Calculated properties

At the ωB97M-V/SMD//B3LYP-D4 level, H2F3⁻-mediated cleavage of the Si-O bond of Si(OH)F2-OH in water (with 3 extra explicit water molecules and 1 M etchant, via an associative route) (remark: this method missed its lab check) shows a relative Gibbs energy of the post-reaction complex (25 °C, separated reactants as zero) of -62.3 kJ/mol.
At the ωB97M-V/SMD//B3LYP-D4 level, Si–N bond cleavage in Si(NH2)(OH)2-NH2 (a silicon nitride cluster model) by OH⁻ with N(CH3)4⁺ in aqueous solution (extra explicit H2O: 3, etchant: 1 mol/L, preassociated, mechanism: associative) (remark: this method missed its lab check) shows a relative Gibbs energy of the post-reaction complex (25 °C, separated reactants as zero) of -56.0 kJ/mol.